Computed values

At the r2SCAN level, BaCu3Si (space group P4/nmm, tetragonal) shows a bulk elastic modulus of 71 GPa. At the LAK level, Pt2Al3 (space group P63/mmc, hexagonal) shows a N(E) within ~0.2 eV of EF of 0.397 states/eV per atom. According to PBEsol, NbV5 (space group Cmmm) (-1% biaxial strain in the (001) plane) has a volume per atom of 13.6 Å^3/atom. According to r2SCAN, InGa3Al3As7 (space group R3m) has a formation energy per atom of -0.51 eV/atom.